With SevenNet-0 (machine-learned potential), we obtain for Sr3HfSn2O9 in P4/mmm (remark: without LO-TO splitting) a highest Γ-point phonon frequency of 746 cm-1. Calculations on silver gallium oxide in #122 with DFT-LDA (remark: doubtful) yield an electronic density of states near the Fermi level (within about 0.2 eV) of 0.041 states/eV per atom.